Computed values

With PET-OMat-S (machine-learned potential), we obtain for Mn3FeCo4 [P4/mmm] a ΔEf of -0.1 eV atom⁻¹. Calculations on AgMnS2 [P6_3/mmc, hexagonal] with PBEsol yield a ΔEf of -0.4 eV atom⁻¹.